DFT results

DFT-r2SCAN run on (110)-oriented Al1 Cu1 Mn1 Pt1 surface (F-43m, #216), film 10.6 angstroms in thickness finished: work function = 4.60 eV
DFT-PBEsol run on (100)-oriented Ba1 Pd2 Sr2 surface (Cmc2₁, #36), film 8.9 angstroms in thickness finished: work function = 2.59 eV
DFT-r2SCAN run on (110)-oriented Sn4 Sr1 surface (Cmcm, #63), film 13.7 angstroms in thickness finished: work function = 3.44 eV
DFT-PBEsol run on (010)-oriented Cr2 V1 surface (Cmcm, #63), film 12.2 angstroms in thickness finished: work function = 4.89 eV
DFT (LDA) run on Pd3 W1, (100) slab, ~9 Å thick ({0001} of the parent hexagonal lattice) finished: work function = 5.32 eV
DFT-HSE06 run on Pt5 Ta1, (110) slab, approximately 14 Å thick, {311} in cubic notation, with palladium replacing the outermost platinum finished: work function = 4.81 eV
DFT-r2SCAN run on (100)-oriented Co3 Fe4 surface (I4/mmm, #139), film 4.2 angstroms in thickness finished: work function = 3.84 eV
optPBE-vdW run on Ti2Pd3 (Cmcm), (010) surface, 4.7 Å film finished: work function = 4.53 eV
r²SCAN+SOC run on (110)-oriented Cu1 Rh3 Sc4 surface (P4/mmm, #123), film 9.0 angstroms in thickness finished: work function = 3.90 eV
MS1 run on (110)-oriented Bi1 Ga1 Hf2 Pt2 surface (I-42d, #122), film 6.7 angstroms in thickness finished: work function = 4.14 eV
HISS run on (100)-oriented Ag2 Ca1 Ga1 S4 surface (I-42m, #121), film 16.9 angstroms in thickness finished: work function = 7.02 eV
DFT-HSE06 run on (001)-oriented Ni4 Rh5 surface (I4/mmm, #139), film 5.5 angstroms in thickness (remark: doubtful) finished: work function = 4.38 eV
DFT-HSE06 run on La1 Ni2 P1 Sn1, (100) slab, around 11 Å in thickness, indices relative to the ordered structure's axes, outermost La exchanged for Y finished: work function = 4.14 eV
r²SCAN+rVV10 run on (001)-oriented Ni1 Rh4 surface (I4/mmm, #139), film 18.2 angstroms in thickness finished: work function = 5.25 eV
vdW-DF-C09 run on (110)-oriented In1 Zn1 Zr4 surface (C2/m, #12), film 14.5 angstroms in thickness finished: work function = 3.44 eV
DFT-r2SCAN run on Ag2ZnF5 (Cmcm), (001) surface, 5.3 Å film finished: work function = 6.64 eV
BLYP run on (110)-oriented ordered Mg₀.₅Zn₀.₅Ag surface (Fm-3m, #225), film 11.3 angstroms in thickness finished: work function = 3.93 eV
WC run on (100)-oriented Fe1 Ga2 Y8 surface (C2/m, #12), film 8.5 angstroms in thickness finished: work function = 2.51 eV
mBEEF run on (010)-oriented Al1 In2 N2 P1 surface (Imm2, #44), film 10.0 angstroms in thickness finished: work function = 3.88 eV
OFR2 run on (101)-oriented Cu5 Ta1 surface (P4/mmm, #123), film 10.5 angstroms in thickness finished: work function = 4.46 eV
DFT-PBEsol run on (001)-oriented In1 N1 Y2 surface (Cmcm, #63), film 12.0 angstroms in thickness finished: work function = 3.11 eV
DFT (LDA) run on (10-10)-oriented Al1 Si1 Y1 surface (P-62m, #189), film 6.0 angstroms in thickness finished: work function = 3.26 eV
DFT-r2SCAN run on (001)-oriented O3 Re1 Sr1 surface (C2/m, #12), film 12.5 angstroms in thickness finished: work function = 3.39 eV
TM run on (110)-oriented B2 BeCu surface, film 15.1 angstroms in thickness (remark: doubtful: the cell isn't fully relaxed) finished: work function = 5.14 eV
DFT-PBEsol run on Ca1 Ga2 Ni2, (100) slab, thickness ~8 Å, Sr replacing the outermost Ca atoms finished: work function = 3.63 eV
v2-sregTM run on (100)-oriented Al3 Cu1 Ru2 surface (P4/nmm, #129), film 8.5 angstroms in thickness finished: work function = 4.92 eV
rMS-RPBEl run on LiMgPtSb (F-43m), (110) surface, 4.6 Å film finished: work function = 3.36 eV
DFT-HSE06 run on (100)-oriented Ge1 Sb1 V1 surface (P4/nmm, #129), film 7.2 angstroms in thickness finished: work function = 4.20 eV
DFT-PBEsol run on (001)-oriented Al1 Mg5 Pt6 surface (Immm, #71), film 18.7 angstroms in thickness finished: work function = 4.16 eV
DFT-r2SCAN run on (001)-oriented In1 Rh2 Ta2 surface (I4/mmm, #139), film 8.4 angstroms in thickness finished: work function = 4.61 eV
r²SCAN+SOC run on V5Pd (C2/m), (010) surface, 9.1 Å film finished: work function = 3.73 eV
DFT-PBEsol run on Au3InGaSb, (100) film, about 8 Å thick (on the ordered crystal's own axes), with Cd for the outermost In finished: work function = 4.29 eV